compound & space group & case & functional & result \\
\hline
Sc15Ru20In4Ga & I4/m, tetragonal & (101)-oriented surface & r²SCAN & surface energy σ 1.92 J m-2 \\
NaZnAlS3 & Cc, monoclinic & - & TASK & theoretical energy difference ΔEg between the smallest direct and fundamental band gaps in TASK 0.00 eV \\